Computed values

| Crystal | Symmetry | System | Theory | Remark | Result |
|---|---|---|---|---|---|
| zinc-blende AlAs | F-43m | vacancy on As's site, charge +3 | hybrid DFT (HSE06) | a lower structure may have been missed; this charge state may not be the stable one | distance from the vacant site to Al (the 4 nearest Al) 3.04 Å |
| wurtzite AlN | P63mc | vacancy on N's site, charge +1 | DFT-PBEsol | a lower structure may have been missed; this charge state may not be the stable one | distance from the vacant site to Al (the 3 nearest Al) 1.93 Å; distance from the vacant site to Al (the 4th nearest Al) 1.98 Å |